Calculations on a magnesium divacancy (v(Mg)–v(Mg)) in periclase (MgO) (charge -2, spin 1, about D2h symmetry) with DD-PBE0 on HSE06 geometries yield a net spin on all the Mg atoms of -0.01 electrons and a net spin on all the O atoms of 2.01 electrons. With DD-PBE0 on HSE06 geometries, we obtain for a magnesium dopant on a tin site (Mg(Sn)) in tetragonal rutile SnO₂ (+1 charge state, S = 3/2, symmetry close to Cs) (remark: a lower, rearranged state exists; the ground state is unsure) a net spin on all the Mg atoms of -0.01 electrons, a net spin on all the O atoms of 3.06 electrons and a net spin on all the Sn atoms of -0.04 electrons. With PBEsol on HSE06 geometries, we obtain for Mg on Si's site next to O on N's site in beta-Si3N4 in P63/m (charge 0, spin 1/2, on the N site with 3 Si at a mean 1.74 Å, about C1 symmetry) a net spin on all the Mg atoms of 0.00 electrons, a net spin on all the N atoms of 0.98 electrons, a net spin on all the O atoms of 0.00 electrons and a net spin on all the Si atoms of 0.02 electrons. With PBEsol on HSE06 geometries, we obtain for a magnesium dopant on a titanium site (Mg(Ti)) in antiferrodistortive SrTiO₃ (charge state -1, total spin 1/2, approximate point group C1) (remark: this charge is never the stable one; some of the distortion may be the host's own) a net spin on all the Mg atoms of 0.00 electrons, a net spin on all the O atoms of 1.06 electrons, a net spin on all the Sr atoms of -0.01 electrons and a net spin on all the Ti atoms of -0.05 electrons.